DFT results

compound  space group  system  lab value  theory  result
MoPt4  C2/m, #12  substitutional Ni on the Pt site, 1 of 24 replaced  -  HSE12s  density of states within about 0.4 eV of the Fermi level 0.658 states/eV per atom
HgTe  F-43m  Ni substituting for Hg, 1 in 16  -  MACE-MPA-0 (machine-learned potential)  substitution energy 0.53 eV
tetragonal Zn3P2  -  -  band gap 1.5 eV (tetragonal, direct)  r²SCANh  theoretical widest gap near the Fermi level 1.199 eV; theoretical gap between filled and empty levels 1.199 eV
(10-11) hcp Ag surface  P63/mmc, #194  film 6.6 angstroms in thickness  Ag (Fm-3m): mean surface energy 1.14 J/m²  r2SCAN meta-GGA  surface energy 0.98 J/m2